First-principles data

Within DFT-PBEsol, ordered MgS0.2Te0.8 (space group I-4m2) is found to have an elastic stiffness constant C13 of 34.88 GPa, an elastic stiffness constant C33 of 42.88 GPa, an elastic stiffness constant C44 of 17.14 GPa, a Hill-averaged Poisson ratio of 0.360, a polycrystalline longitudinal sound velocity of 3.950 km/s and a polycrystalline transverse sound velocity of 1.848 km/s.
Nb2Pb (space group I4/mmm) was studied in DFT-HSE06, where its elastic stiffness constant C13 equals 106.7 GPa, its elastic stiffness constant C33 equals 252.9 GPa, its elastic stiffness constant C44 equals 89.14 GPa, its Hill-averaged Poisson ratio equals 0.277, its polycrystalline longitudinal sound velocity equals 4.906 km/s and its polycrystalline transverse sound velocity equals 2.725 km/s.
ZrTiZn (space group I4mm) was studied in DFT-PBEsol, where its elastic stiffness constant C13 equals 102.5 GPa, its elastic stiffness constant C33 equals 130.0 GPa, its elastic stiffness constant C44 equals 81.33 GPa, its ħω_p (directional average) equals 4.006 eV, its bare in-plane plasma frequency ω_p,ab equals 4.243 eV and its intraband plasma frequency ω_p (E ∥ c) equals 3.486 eV.
NaLuPo2 (space group R-3m) was studied in DFT-PBEsol, where its elastic stiffness constant C13 equals 17.79 GPa, its elastic stiffness constant C33 equals 41.10 GPa, its elastic stiffness constant C44 equals 17.39 GPa, its Hill-averaged Poisson ratio equals 0.248, its polycrystalline longitudinal sound velocity equals 2.588 km/s and its polycrystalline transverse sound velocity equals 1.498 km/s.
BaPdP (space group P-6m2) was studied in DFT-PBEsol, where its elastic stiffness constant C13 equals 41.16 GPa, its elastic stiffness constant C33 equals 111.9 GPa, its elastic stiffness constant C44 equals 28.45 GPa, its ħω_p (directional average) equals 4.423 eV, its bare in-plane plasma frequency ω_p,ab equals 5.356 eV and its intraband plasma frequency ω_p (E ∥ c) equals 1.155 eV.
Within DFT-PBEsol, FeCo4Mn (space group P3m1) is found to have an elastic stiffness constant C13 of 81.22 GPa, an elastic stiffness constant C33 of 379.6 GPa, an elastic stiffness constant C44 of 102.5 GPa, a largest single-site spin moment (m_max) of 1.791 Bohr magnetons, a Hill-averaged Poisson ratio of 0.261 and a polycrystalline longitudinal sound velocity of 6.233 km/s.
Within DFT-PBEsol, Al6PAs5 (space group P3m1) is found to have an elastic stiffness constant C13 of 37.49 GPa, an elastic stiffness constant C33 of 151.7 GPa, an elastic stiffness constant C44 of 31.82 GPa, a Hill-averaged Poisson ratio of 0.276, a Vickers hardness H_V from an empirical formula of 5.914 GPa and a polycrystalline longitudinal sound velocity of 6.015 km/s.
Ti2W (space group I4/mmm) was studied in DFT-PBEsol, where its elastic stiffness constant C13 equals 115.3 GPa, its elastic stiffness constant C33 equals 189.1 GPa, its elastic stiffness constant C44 equals 26.73 GPa, its Hill-averaged Poisson ratio equals 0.373, its polycrystalline longitudinal sound velocity equals 4.641 km/s and its polycrystalline transverse sound velocity equals 2.090 km/s.
Within DFT-r2SCAN, ordered In0.6Al0.4P (space group I-4m2) is found to have an elastic stiffness constant C13 of 59.48 GPa, an elastic stiffness constant C33 of 112.6 GPa, an elastic stiffness constant C44 of 52.64 GPa, a Hill-averaged Poisson ratio of 0.277, a Vickers hardness H_V from an empirical formula of 6.123 GPa and a polycrystalline longitudinal sound velocity of 5.795 km/s.
ScCu2O4 (space group I41/a) was studied in DFT-PBEsol, where its elastic stiffness constant C13 equals 125.0 GPa, its elastic stiffness constant C33 equals 376.1 GPa, its elastic stiffness constant C44 equals 51.60 GPa, its largest single-site spin moment (m_max) equals 0.226 Bohr magnetons, its Hill-averaged Poisson ratio equals 0.357 and its polycrystalline longitudinal sound velocity equals 6.774 km/s.
Hf2NbSn (space group P4/mmm) was studied in DFT-HSE06, where its elastic stiffness constant C13 equals 88.32 GPa, its elastic stiffness constant C33 equals 208.1 GPa, its elastic stiffness constant C44 equals 80.51 GPa, its Hill-averaged Poisson ratio equals 0.302, its polycrystalline longitudinal sound velocity equals 4.285 km/s and its polycrystalline transverse sound velocity equals 2.284 km/s.
ordered AlAs0.4Sb0.6 (space group I-4m2) was studied in DFT-PBEsol, where its elastic stiffness constant C13 equals 45.40 GPa, its elastic stiffness constant C33 equals 86.89 GPa, its elastic stiffness constant C44 equals 40.66 GPa, its Hill-averaged Poisson ratio equals 0.273, its Vickers hardness H_V from an empirical formula equals 4.848 GPa and its polycrystalline longitudinal sound velocity equals 5.026 km/s.
Within vdW-DF2, KBeSb (space group P-6m2) is found to have an elastic stiffness constant C13 of 5.82 GPa, an elastic stiffness constant C33 of 44.53 GPa, an elastic stiffness constant C44 of 11.51 GPa, a Hill-averaged Poisson ratio of 0.210, a polycrystalline longitudinal sound velocity of 4.248 km/s and a polycrystalline transverse sound velocity of 2.573 km/s.
Within DFT-PBEsol, KBa2PO (space group P4/mmm) is found to have an elastic stiffness constant C13 of 13.61 GPa, an elastic stiffness constant C33 of 97.80 GPa, an elastic stiffness constant C44 of 19.58 GPa, a Hill-averaged Poisson ratio of 0.245, a polycrystalline longitudinal sound velocity of 4.295 km/s and a polycrystalline transverse sound velocity of 2.497 km/s.
Within SOGGA, RhPdZnAl (space group P4mm) is found to have an elastic stiffness constant C13 of 164.9 GPa, an elastic stiffness constant C33 of 244.6 GPa, an elastic stiffness constant C44 of 109.4 GPa, a Hill-averaged Poisson ratio of 0.335, a polycrystalline longitudinal sound velocity of 5.549 km/s and a polycrystalline transverse sound velocity of 2.764 km/s.
Within DFT-PBEsol, ScGe2TaO8 (space group I-4m2) is found to have an elastic stiffness constant C13 of 143.2 GPa, an elastic stiffness constant C33 of 464.7 GPa, an elastic stiffness constant C44 of 87.90 GPa, a Hill-averaged Poisson ratio of 0.317, a polycrystalline longitudinal sound velocity of 7.309 km/s and a polycrystalline transverse sound velocity of 3.783 km/s.